At the DFT (r2SCAN) level, MnCuSb (space group F-43m) (remark: without LO-TO splitting) shows a highest-frequency Γ mode without LO–TO splitting of 194 cm-1.

According to r2SCAN+U, BaTm2NiO5 (space group Immm, no. 71) (remark: without LO-TO splitting) has a highest-frequency Γ mode without LO–TO splitting of 806 cm-1.